Relaxed structures from a DFT study of Cr at the coincidence interface of Rh(111) with Ti-terminated TiN(111)

They can include metastable forms and reference structures, such as a clean host or a free molecule. Learned potentials proposed many of the starting structures, and made any amorphous part.

A periodic cell (CrN39Rh95Ti52, net moment 0.7 μB), relaxed in r2SCAN with the first 42 atoms held:
187
Lattice="10.7495 0 0 -5.3747 9.3093 0 5.3747 -3.1031 22.6404" pbc="T T T"
N -0.007 6.211 18.443
N 8.236 -2.382 18.465
N 11.131 -1.672 18.489
N 14.062 -0.972 18.465
N 6.213 -0.243 18.474
N 9.096 0.505 18.489
N 11.999 1.18 18.489
N 4.157 1.887 18.52
N 7.029 2.67 18.52
N 9.928 3.368 18.465
N 2.043 4.051 18.474
N 4.915 4.766 18.52
N 7.847 5.515 18.474
Ti 10.742 0.004 19.644
Ti 12.8 -2.107 19.669
Ti 4.987 -1.451 19.657
Ti 7.885 -0.723 19.669
Ti 2.906 0.68 19.663
Ti 5.868 1.402 19.665
Ti 8.7 2.19 19.663
Ti 11.541 2.843 19.669
Ti 3.639 3.527 19.665
Ti 6.594 4.395 19.665
Ti 9.505 5.058 19.657
Ti 1.61 5.716 19.657
Ti 4.495 6.453 19.663
Rh 3.951 -0.752 21.787
Rh 6.628 -0.761 21.791
Rh 9.431 -0.79 21.755
Rh 12.085 -0.733 21.755
Rh 8.003 1.464 21.804
Rh 10.709 1.537 21.755
Rh 2.626 1.647 21.804
Rh 9.418 3.81 21.787
Rh 1.387 3.95 21.791
Rh 8.087 6.134 21.791
Rh -0.007 6.211 21.763
Rh 5.473 6.212 21.804
Rh 2.733 6.264 21.787
Rh 5.28 1.582 21.918
Rh 6.732 3.795 21.918
Rh 4.089 3.946 21.918
Rh -0.03 1.546 1.422
Rh 8.061 1.538 1.41
Rh 2.663 1.563 1.411
Rh 5.387 1.557 1.407
Rh -1.392 3.88 1.444
Rh 1.298 3.862 1.438
Rh 4.015 3.868 1.407
Rh 6.703 3.901 1.407
Rh 2.706 6.177 1.446
Rh 5.382 6.225 1.411
Rh -2.693 6.256 1.437
Rh 1.377 8.517 1.438
Rh 4.046 8.523 1.423
Rh -4.034 8.565 1.423
Rh -1.333 8.578 1.445
Rh -0.006 6.212 1.483
Rh 1.333 0.79 3.616
Rh 4.029 0.794 3.616
Rh 6.715 0.778 3.614
Rh 9.396 0.774 3.616
Rh -0.024 3.096 3.608
Rh 2.677 3.108 3.615
Rh 5.369 3.109 3.608
Rh 8.043 3.106 3.617
Rh -1.359 5.441 3.627
Rh 1.339 5.426 3.628
Rh 4.035 5.428 3.617
Rh 6.713 5.442 3.614
Rh -2.696 7.786 3.608
Rh 0.002 7.77 3.627
Rh 2.701 7.755 3.609
Rh 5.378 7.765 3.616
Rh 2.684 0.004 5.806
Rh 5.384 0.012 5.801
Rh 8.069 0.008 5.804
Rh 10.743 0.007 5.817
Rh 1.33 2.322 5.805
Rh 4.026 2.325 5.809
Rh 6.718 2.34 5.809
Rh 9.4 2.34 5.808
Rh 2.677 4.645 5.801
Rh -0.014 4.668 5.81
Rh 5.36 4.664 5.808
Rh 8.043 4.673 5.801
Rh -1.342 6.992 5.809
Rh 1.335 6.98 5.81
Rh 4.02 6.986 5.808
Rh 6.704 7 5.804
Cr -0.006 6.214 7.927
Rh 4.072 -0.762 7.975
Rh 6.746 -0.771 7.967
Rh 9.403 -0.787 8.012
Rh 12.1 -0.755 8.012
Rh 2.701 1.552 8.01
Rh 5.392 1.566 7.997
Rh 8.051 1.58 8.011
Rh 10.724 1.564 8.012
Rh 1.317 3.858 7.968
Rh 4.019 3.861 7.996
Rh 6.694 3.904 7.996
Rh 9.369 3.925 7.976
Rh 2.663 6.168 7.975
Rh 5.353 6.199 8.01
Rh 8.043 6.245 7.968
Rh 1.266 5.389 10.124
Rh -1.355 5.529 10.128
Rh 0.075 7.729 10.125
Rh 2.725 7.674 10.249
Rh 9.399 0.749 10.298
Rh 1.308 0.804 10.297
Rh 4.106 0.772 10.266
Rh 6.782 0.763 10.271
Rh -0.106 3.121 10.251
Rh 2.629 3.063 10.271
Rh 5.37 3.11 10.29
Rh 8.026 3.188 10.266
Rh 3.978 5.374 10.265
Rh 6.698 5.509 10.271
Rh -2.636 7.849 10.251
Rh 5.4 7.783 10.298
Ti 4.867 -1.393 12.39
Ti 7.83 -0.671 12.394
Ti 10.74 0.002 12.411
Ti 2.851 0.73 12.388
Ti 5.749 1.46 12.401
Ti 8.683 2.116 12.387
Ti 0.862 2.862 12.395
Ti 3.75 3.601 12.4
Ti 6.605 4.261 12.401
Ti 9.513 4.924 12.39
Ti 1.72 5.79 12.39
Ti 4.567 6.473 12.39
Ti 7.408 7.13 12.395
N 0.442 4.55 13.534
N -1.671 6.651 13.535
N 1.205 7.429 13.534
N 9.485 -1.172 13.567
N 12.388 -0.496 13.567
N 4.522 0.251 13.582
N 7.422 0.98 13.592
N 10.352 1.68 13.567
N 2.498 2.391 13.591
N 5.367 3.107 13.615
N 8.262 3.803 13.583
N 3.316 5.266 13.582
N 6.181 5.95 13.592
Ti -0.009 6.21 14.738
Ti 11.144 -1.673 14.79
Ti 3.29 -0.961 14.773
Ti 6.187 -0.228 14.77
Ti 9.089 0.495 14.79
Ti 11.993 1.19 14.79
Ti 4.133 1.907 14.784
Ti 7.023 2.638 14.786
Ti 9.927 3.343 14.773
Ti 2.068 4.065 14.77
Ti 4.945 4.775 14.785
Ti 7.845 5.484 14.771
Ti 2.882 6.94 14.773
N 12.802 -2.153 16.023
N 4.951 -1.431 16.012
N 7.843 -0.702 16.023
N 10.742 0.004 16.028
N 2.892 0.71 16.033
N 5.783 1.439 16.044
N 8.682 2.162 16.033
N 11.58 2.868 16.023
N 3.714 3.581 16.044
N 6.604 4.302 16.044
N 9.505 5.017 16.012
N 1.644 5.737 16.012
N 4.529 6.45 16.033
Ti 6.601 -1.899 17.272
Ti 9.491 -1.181 17.266
Ti 12.395 -0.487 17.267
Ti 4.547 0.236 17.286
Ti 7.445 0.969 17.284
Ti 10.34 1.682 17.267
Ti 2.477 2.378 17.283
Ti 5.368 3.108 17.315
Ti 8.264 3.834 17.285
Ti 0.415 4.543 17.272
Ti 3.291 5.253 17.286
Ti 6.181 5.975 17.283
Ti 9.086 6.679 17.272

A periodic cell (CrN39Rh95Ti52, net moment 0.7 μB), relaxed in r2SCAN with the first 42 atoms held:
187
Lattice="10.7495 0 0 -5.3747 9.3093 0 5.3747 -3.1031 22.6404" pbc="T T T"
N -0.007 6.211 18.443
N 8.236 -2.382 18.465
N 11.131 -1.672 18.489
N 14.062 -0.972 18.465
N 6.213 -0.243 18.474
N 9.096 0.505 18.489
N 11.999 1.18 18.489
N 4.157 1.887 18.52
N 7.029 2.67 18.52
N 9.928 3.368 18.465
N 2.043 4.051 18.474
N 4.915 4.766 18.52
N 7.847 5.515 18.474
Ti 10.742 0.004 19.644
Ti 12.8 -2.107 19.669
Ti 4.987 -1.451 19.657
Ti 7.885 -0.723 19.669
Ti 2.906 0.68 19.663
Ti 5.868 1.402 19.665
Ti 8.7 2.19 19.663
Ti 11.541 2.843 19.669
Ti 3.639 3.527 19.665
Ti 6.594 4.395 19.665
Ti 9.505 5.058 19.657
Ti 1.61 5.716 19.657
Ti 4.495 6.453 19.663
Rh 3.951 -0.752 21.787
Rh 6.628 -0.761 21.791
Rh 9.431 -0.79 21.755
Rh 12.085 -0.733 21.755
Rh 8.003 1.464 21.804
Rh 10.709 1.537 21.755
Rh 2.626 1.647 21.804
Rh 9.418 3.81 21.787
Rh 1.387 3.95 21.791
Rh 8.087 6.134 21.791
Rh -0.007 6.211 21.763
Rh 5.473 6.212 21.804
Rh 2.733 6.264 21.787
Rh 5.28 1.582 21.918
Rh 6.732 3.795 21.918
Rh 4.089 3.946 21.918
Rh -0.03 1.543 1.423
Rh 8.062 1.536 1.408
Rh 2.661 1.56 1.409
Rh 5.387 1.556 1.409
Rh -1.393 3.876 1.444
Rh 1.299 3.86 1.44
Rh 4.015 3.867 1.405
Rh 6.702 3.901 1.405
Rh 2.706 6.179 1.448
Rh 5.382 6.226 1.411
Rh -2.695 6.257 1.439
Rh 1.379 8.516 1.438
Rh 4.047 8.523 1.424
Rh -4.036 8.565 1.424
Rh -1.335 8.577 1.444
Rh -0.006 6.214 1.481
Rh 1.335 0.789 3.616
Rh 4.03 0.796 3.614
Rh 6.713 0.78 3.613
Rh 9.393 0.774 3.616
Rh -0.024 3.101 3.62
Rh 2.673 3.108 3.601
Rh 5.368 3.106 3.608
Rh 8.045 3.106 3.603
Rh -1.362 5.438 3.627
Rh 1.339 5.424 3.627
Rh 4.035 5.423 3.617
Rh 6.71 5.437 3.614
Rh -2.69 7.781 3.622
Rh 0.002 7.764 3.616
Rh 2.694 7.753 3.622
Rh 5.377 7.763 3.616
Rh 2.686 0.008 5.809
Rh 5.383 0.023 5.81
Rh 8.067 0.011 5.807
Rh 10.743 0.008 5.816
Rh 1.336 2.32 5.804
Rh 4.036 2.321 5.816
Rh 6.703 2.331 5.821
Rh 9.391 2.335 5.807
Rh 2.678 4.638 5.799
Rh -0.016 4.652 5.799
Rh 5.358 4.654 5.808
Rh 8.038 4.665 5.799
Rh -1.351 6.999 5.793
Rh 1.344 6.986 5.793
Rh 4.023 6.981 5.812
Rh 6.702 6.995 5.808
Rh -0.008 6.216 7.939
Rh 9.405 -0.785 8.011
Rh 12.1 -0.753 8.011
Rh 4.072 -0.734 7.977
Rh 6.744 -0.75 7.971
Rh 2.719 1.55 8.005
Cr 5.39 1.567 7.999
Rh 8.03 1.573 8.007
Rh 10.725 1.557 8.012
Rh 1.326 3.843 7.974
Rh 4.03 3.843 7.994
Rh 6.677 3.88 7.993
Rh 9.352 3.903 7.981
Rh 2.678 6.167 7.981
Rh 5.354 6.19 8.009
Rh 8.031 6.241 7.973
Rh 1.278 5.375 10.137
Rh -1.369 5.525 10.141
Rh 0.082 7.745 10.139
Rh -0.11 3.107 10.248
Rh 9.402 0.743 10.301
Rh 1.308 0.801 10.302
Rh 4.111 0.777 10.255
Rh 6.79 0.755 10.27
Rh 2.639 3.052 10.264
Rh 5.371 3.108 10.291
Rh 8.02 3.18 10.264
Rh 3.98 5.37 10.267
Rh 6.697 5.508 10.272
Rh 2.738 7.673 10.253
Rh 5.404 7.783 10.294
Rh -2.64 7.856 10.252
Ti 4.869 -1.397 12.395
Ti 7.83 -0.672 12.395
Ti 10.741 0.004 12.411
Ti 2.851 0.731 12.386
Ti 5.745 1.464 12.397
Ti 8.685 2.117 12.388
Ti 0.863 2.866 12.392
Ti 3.747 3.603 12.405
Ti 6.607 4.263 12.403
Ti 9.514 4.926 12.392
Ti 1.719 5.791 12.395
Ti 4.568 6.474 12.388
Ti 7.41 7.13 12.393
N 0.444 4.552 13.537
N -1.671 6.649 13.538
N 1.204 7.431 13.538
N 9.486 -1.171 13.567
N 12.39 -0.494 13.566
N 4.522 0.251 13.58
N 7.421 0.981 13.589
N 10.353 1.681 13.566
N 2.498 2.391 13.589
N 5.367 3.109 13.613
N 8.261 3.803 13.583
N 3.316 5.268 13.584
N 6.181 5.951 13.592
Ti -0.009 6.211 14.744
Ti 11.144 -1.672 14.789
Ti 3.289 -0.96 14.773
Ti 6.187 -0.226 14.769
Ti 9.089 0.496 14.79
Ti 11.993 1.191 14.789
Ti 4.133 1.907 14.782
Ti 7.022 2.639 14.784
Ti 9.927 3.344 14.773
Ti 2.068 4.065 14.771
Ti 4.945 4.776 14.786
Ti 7.845 5.485 14.772
Ti 2.883 6.941 14.773
N 12.802 -2.152 16.023
N 4.951 -1.43 16.012
N 7.843 -0.701 16.023
N 10.742 0.005 16.028
N 2.891 0.711 16.032
N 5.783 1.44 16.044
N 8.681 2.162 16.033
N 11.58 2.868 16.023
N 3.715 3.581 16.044
N 6.604 4.302 16.044
N 9.505 5.017 16.013
N 1.645 5.737 16.013
N 4.529 6.451 16.033
Ti 6.602 -1.899 17.272
Ti 9.491 -1.181 17.266
Ti 12.395 -0.486 17.267
Ti 4.547 0.236 17.285
Ti 7.445 0.97 17.284
Ti 10.34 1.682 17.267
Ti 2.477 2.377 17.283
Ti 5.368 3.108 17.315
Ti 8.265 3.834 17.285
Ti 0.415 4.543 17.272
Ti 3.29 5.254 17.287
Ti 6.181 5.976 17.283
Ti 9.086 6.679 17.272

A periodic cell (CrN39Rh95Ti52, net moment 0.7 μB), relaxed in r2SCAN with the first 42 atoms held:
187
Lattice="10.7495 0 0 -5.3747 9.3093 0 5.3747 -3.1031 22.6404" pbc="T T T"
N -0.007 6.211 18.443
N 8.236 -2.382 18.465
N 11.131 -1.672 18.489
N 14.062 -0.972 18.465
N 6.213 -0.243 18.474
N 9.096 0.505 18.489
N 11.999 1.18 18.489
N 4.157 1.887 18.52
N 7.029 2.67 18.52
N 9.928 3.368 18.465
N 2.043 4.051 18.474
N 4.915 4.766 18.52
N 7.847 5.515 18.474
Ti 10.742 0.004 19.644
Ti 12.8 -2.107 19.669
Ti 4.987 -1.451 19.657
Ti 7.885 -0.723 19.669
Ti 2.906 0.68 19.663
Ti 5.868 1.402 19.665
Ti 8.7 2.19 19.663
Ti 11.541 2.843 19.669
Ti 3.639 3.527 19.665
Ti 6.594 4.395 19.665
Ti 9.505 5.058 19.657
Ti 1.61 5.716 19.657
Ti 4.495 6.453 19.663
Rh 3.951 -0.752 21.787
Rh 6.628 -0.761 21.791
Rh 9.431 -0.79 21.755
Rh 12.085 -0.733 21.755
Rh 8.003 1.464 21.804
Rh 10.709 1.537 21.755
Rh 2.626 1.647 21.804
Rh 9.418 3.81 21.787
Rh 1.387 3.95 21.791
Rh 8.087 6.134 21.791
Rh -0.007 6.211 21.763
Rh 5.473 6.212 21.804
Rh 2.733 6.264 21.787
Rh 5.28 1.582 21.918
Rh 6.732 3.795 21.918
Rh 4.089 3.946 21.918
Rh -0.031 1.545 1.421
Rh 8.061 1.537 1.41
Rh 2.662 1.561 1.41
Rh 5.387 1.556 1.407
Rh -1.391 3.877 1.444
Rh 1.297 3.861 1.441
Rh 4.014 3.866 1.406
Rh 6.703 3.899 1.407
Rh 2.704 6.178 1.445
Rh 5.38 6.226 1.411
Rh -2.692 6.256 1.438
Rh 1.377 8.516 1.44
Rh 4.045 8.524 1.424
Rh -4.037 8.566 1.423
Rh -1.333 8.577 1.446
Rh -0.005 6.212 1.48
Rh 1.332 0.783 3.602
Rh 4.026 0.796 3.616
Rh 6.714 0.779 3.614
Rh 9.396 0.775 3.616
Rh -0.022 3.101 3.621
Rh 2.676 3.107 3.615
Rh 5.366 3.109 3.609
Rh 8.041 3.104 3.618
Rh -1.368 5.441 3.615
Rh 1.339 5.422 3.627
Rh 4.041 5.428 3.603
Rh 6.71 5.44 3.613
Rh 2.694 7.749 3.622
Rh -2.693 7.781 3.621
Rh 0.001 7.768 3.628
Rh 5.375 7.764 3.617
Rh 2.678 0.011 5.806
Rh 5.38 0.01 5.803
Rh 8.071 0.008 5.809
Rh 10.744 0.01 5.814
Rh 1.331 2.334 5.824
Rh 4.023 2.327 5.808
Rh 6.714 2.341 5.809
Rh 9.397 2.335 5.811
Rh -0.008 4.646 5.805
Rh 2.668 4.637 5.811
Rh 5.354 4.66 5.804
Rh 8.043 4.672 5.799
Rh -1.355 6.993 5.793
Rh 1.345 6.98 5.796
Rh 4.022 6.979 5.808
Rh 6.698 6.998 5.809
Rh -0.006 6.2 7.936
Rh 4.062 -0.75 7.98
Rh 6.75 -0.771 7.974
Rh 9.406 -0.789 8.013
Rh 12.094 -0.749 8.012
Rh 2.692 1.562 8.004
Rh 5.385 1.569 7.997
Rh 8.051 1.576 8.009
Rh 10.734 1.579 8.012
Cr 1.325 3.845 7.968
Rh 4.006 3.854 7.995
Rh 6.686 3.899 7.997
Rh 9.369 3.907 7.979
Rh 2.664 6.149 7.977
Rh 5.345 6.192 8.008
Rh 8.031 6.242 7.973
Rh 1.264 5.343 10.129
Rh -1.371 5.514 10.142
Rh 0.078 7.729 10.143
Rh -2.645 7.851 10.249
Rh 9.391 0.738 10.3
Rh 1.301 0.805 10.302
Rh 4.104 0.766 10.268
Rh 6.778 0.756 10.262
Rh -0.125 3.096 10.255
Rh 2.623 3.056 10.259
Rh 5.363 3.106 10.297
Rh 8.016 3.179 10.266
Rh 3.962 5.364 10.264
Rh 6.687 5.503 10.265
Rh 2.729 7.665 10.251
Rh 5.395 7.782 10.297
Ti 4.87 -1.393 12.393
Ti 7.829 -0.671 12.392
Ti 10.741 0.004 12.412
Ti 2.851 0.728 12.389
Ti 5.749 1.46 12.4
Ti 8.683 2.116 12.388
Ti 0.868 2.87 12.395
Ti 3.751 3.602 12.4
Ti 6.605 4.261 12.402
Ti 9.515 4.927 12.396
Ti 1.723 5.794 12.388
Ti 4.57 6.474 12.386
Ti 7.41 7.128 12.393
N 0.445 4.554 13.537
N -1.67 6.65 13.538
N 1.205 7.431 13.537
N 9.485 -1.171 13.565
N 12.388 -0.497 13.566
N 4.522 0.253 13.583
N 7.422 0.981 13.591
N 10.354 1.682 13.565
N 2.5 2.391 13.588
N 5.367 3.107 13.614
N 8.263 3.803 13.584
N 3.315 5.268 13.58
N 6.182 5.95 13.591
Ti -0.007 6.21 14.742
Ti 11.144 -1.673 14.788
Ti 3.29 -0.961 14.773
Ti 6.188 -0.226 14.771
Ti 9.089 0.496 14.79
Ti 11.993 1.19 14.789
Ti 4.133 1.908 14.785
Ti 7.023 2.639 14.786
Ti 9.929 3.343 14.773
Ti 2.069 4.065 14.769
Ti 4.944 4.776 14.784
Ti 7.844 5.484 14.772
Ti 2.884 6.94 14.772
N 12.802 -2.153 16.023
N 4.952 -1.43 16.013
N 7.843 -0.701 16.023
N 10.742 0.004 16.028
N 2.892 0.71 16.033
N 5.783 1.44 16.044
N 8.682 2.162 16.033
N 11.581 2.868 16.023
N 3.715 3.582 16.044
N 6.604 4.302 16.044
N 9.506 5.017 16.012
N 1.645 5.737 16.012
N 4.529 6.45 16.033
Ti 6.602 -1.899 17.272
Ti 9.491 -1.181 17.266
Ti 12.395 -0.486 17.266
Ti 4.548 0.236 17.286
Ti 7.445 0.97 17.284
Ti 10.341 1.682 17.267
Ti 2.477 2.378 17.284
Ti 5.368 3.108 17.315
Ti 8.265 3.834 17.285
Ti 0.415 4.542 17.272
Ti 3.29 5.253 17.286
Ti 6.181 5.976 17.283
Ti 9.086 6.679 17.272

A periodic cell (CrN39Rh95Ti52, net moment 0.7 μB), relaxed in r2SCAN with the first 42 atoms held:
187
Lattice="10.7495 0 0 -5.3747 9.3093 0 5.3747 -3.1031 22.6404" pbc="T T T"
N -0.007 6.211 18.443
N 8.236 -2.382 18.465
N 11.131 -1.672 18.489
N 14.062 -0.972 18.465
N 6.213 -0.243 18.474
N 9.096 0.505 18.489
N 11.999 1.18 18.489
N 4.157 1.887 18.52
N 7.029 2.67 18.52
N 9.928 3.368 18.465
N 2.043 4.051 18.474
N 4.915 4.766 18.52
N 7.847 5.515 18.474
Ti 10.742 0.004 19.644
Ti 12.8 -2.107 19.669
Ti 4.987 -1.451 19.657
Ti 7.885 -0.723 19.669
Ti 2.906 0.68 19.663
Ti 5.868 1.402 19.665
Ti 8.7 2.19 19.663
Ti 11.541 2.843 19.669
Ti 3.639 3.527 19.665
Ti 6.594 4.395 19.665
Ti 9.505 5.058 19.657
Ti 1.61 5.716 19.657
Ti 4.495 6.453 19.663
Rh 3.951 -0.752 21.787
Rh 6.628 -0.761 21.791
Rh 9.431 -0.79 21.755
Rh 12.085 -0.733 21.755
Rh 8.003 1.464 21.804
Rh 10.709 1.537 21.755
Rh 2.626 1.647 21.804
Rh 9.418 3.81 21.787
Rh 1.387 3.95 21.791
Rh 8.087 6.134 21.791
Rh -0.007 6.211 21.763
Rh 5.473 6.212 21.804
Rh 2.733 6.264 21.787
Rh 5.28 1.582 21.918
Rh 6.732 3.795 21.918
Rh 4.089 3.946 21.918
Rh -0.028 1.541 1.421
Rh 8.064 1.534 1.41
Rh 2.664 1.559 1.413
Rh 5.389 1.553 1.405
Rh -1.387 3.877 1.446
Rh 1.3 3.86 1.438
Rh 4.015 3.866 1.405
Rh 6.704 3.898 1.406
Rh 2.707 6.177 1.447
Rh 5.383 6.225 1.411
Rh -2.691 6.256 1.439
Rh 1.38 8.514 1.44
Rh 4.049 8.521 1.424
Rh -4.034 8.564 1.422
Rh -1.331 8.575 1.445
Rh -0.003 6.211 1.482
Rh 1.338 0.786 3.615
Rh 4.031 0.794 3.616
Rh 6.716 0.778 3.614
Rh 9.4 0.772 3.616
Rh -0.026 3.101 3.608
Rh 2.682 3.102 3.614
Rh 5.376 3.11 3.594
Rh 8.043 3.102 3.615
Rh -1.358 5.437 3.628
Rh 1.343 5.42 3.629
Rh 4.038 5.42 3.617
Rh 6.714 5.438 3.613
Rh 2.699 7.749 3.622
Rh -2.689 7.773 3.61
Rh 0.004 7.77 3.629
Rh 5.381 7.761 3.616
Rh 2.686 0.016 5.82
Rh 5.385 0.011 5.803
Rh 8.074 0.009 5.808
Rh 10.749 0.003 5.815
Rh 1.343 2.309 5.814
Rh 4.022 2.315 5.819
Rh 6.715 2.338 5.803
Rh 9.402 2.333 5.804
Rh -0.01 4.645 5.794
Rh 2.681 4.633 5.804
Rh 5.362 4.652 5.806
Rh 8.044 4.669 5.804
Rh -1.353 6.999 5.794
Rh 1.35 6.979 5.797
Rh 4.032 6.978 5.812
Rh 6.708 6.997 5.805
Rh -0.001 6.208 7.94
Rh 6.753 -0.768 7.974
Rh 9.415 -0.791 8.011
Rh 4.061 -0.735 7.979
Rh 12.11 -0.738 8.012
Cr 2.702 1.542 8.011
Rh 5.385 1.561 7.994
Rh 8.053 1.572 8.009
Rh 10.735 1.553 8.008
Rh 1.336 3.824 7.974
Rh 4.013 3.832 7.993
Rh 6.688 3.892 7.996
Rh 9.369 3.901 7.979
Rh 2.685 6.155 7.983
Rh 5.36 6.19 8.01
Rh 8.037 6.247 7.973
Rh 1.283 5.362 10.145
Rh -1.36 5.519 10.137
Rh 0.089 7.73 10.145
Rh -0.095 3.097 10.248
Rh 2.742 7.667 10.248
Rh 9.405 0.736 10.301
Rh 1.306 0.791 10.293
Rh 4.12 0.763 10.265
Rh 6.792 0.756 10.272
Rh 2.643 3.037 10.261
Rh 5.37 3.099 10.293
Rh 8.032 3.178 10.26
Rh 3.985 5.362 10.268
Rh 6.703 5.503 10.265
Rh 5.406 7.775 10.3
Rh -2.636 7.854 10.253
Ti 4.868 -1.394 12.394
Ti 7.827 -0.67 12.392
Ti 10.74 0.004 12.411
Ti 2.847 0.739 12.385
Ti 5.75 1.461 12.403
Ti 8.681 2.117 12.387
Ti 0.86 2.867 12.399
Ti 3.75 3.605 12.402
Ti 6.603 4.262 12.399
Ti 9.513 4.926 12.391
Ti 1.716 5.796 12.394
Ti 4.566 6.477 12.389
Ti 7.408 7.131 12.394
N 0.442 4.554 13.538
N -1.672 6.65 13.537
N 1.202 7.434 13.539
N 9.485 -1.169 13.566
N 12.388 -0.494 13.566
N 4.521 0.254 13.579
N 7.421 0.981 13.592
N 10.351 1.683 13.567
N 2.497 2.395 13.592
N 5.364 3.109 13.613
N 8.26 3.804 13.582
N 3.315 5.27 13.583
N 6.18 5.951 13.59
Ti -0.011 6.212 14.743
Ti 11.143 -1.672 14.79
Ti 3.288 -0.958 14.772
Ti 6.186 -0.225 14.772
Ti 9.088 0.497 14.788
Ti 11.993 1.191 14.788
Ti 4.13 1.909 14.783
Ti 7.022 2.64 14.785
Ti 9.925 3.344 14.774
Ti 2.068 4.067 14.77
Ti 4.944 4.777 14.785
Ti 7.843 5.485 14.771
Ti 2.882 6.943 14.774
N 12.802 -2.152 16.023
N 4.95 -1.429 16.013
N 7.843 -0.7 16.024
N 10.742 0.006 16.027
N 2.891 0.711 16.033
N 5.782 1.441 16.044
N 8.681 2.163 16.033
N 11.58 2.869 16.023
N 3.714 3.582 16.044
N 6.603 4.303 16.044
N 9.504 5.017 16.013
N 1.644 5.738 16.013
N 4.529 6.451 16.033
Ti 6.601 -1.899 17.273
Ti 9.491 -1.181 17.266
Ti 12.395 -0.486 17.267
Ti 4.547 0.236 17.286
Ti 7.445 0.97 17.284
Ti 10.34 1.682 17.267
Ti 2.476 2.378 17.283
Ti 5.368 3.108 17.315
Ti 8.264 3.835 17.285
Ti 0.415 4.543 17.273
Ti 3.29 5.254 17.287
Ti 6.181 5.976 17.283
Ti 9.086 6.68 17.271
